First-principles data

Compound & Case & Functional & Remark & Core-level Sb 3d5/2 binding energy (from the vacuum level of the adsorbate-free surface, calibrated to one measured line) [eV] \\
\hline
(101)-oriented α-cristobalite SiO₂ with a single-silanol surface concentration of 4.9 × 10¹⁴ cm⁻² & Sb atom (in C4H9O2Sb; bonded to 2 O, and to O of the surface) of the adsorbed product of the step O-Sb(OEt)2* + H → O-Sb(OEt)(OCHMe)* + H2 (earlier: Sb(OEt)3 binds at O-H and loses OEt as EtOH), at a coverage of 0.61/nm² & PBEsol ΔSCF on r2SCAN+rVV10 geometries & its lab check passed, but had no case like this; its calibration, in a metal, may not carry over; the product may have lower forms; less sure, as electrons probably drifted into a level that the hole pulls down & 535.97 \\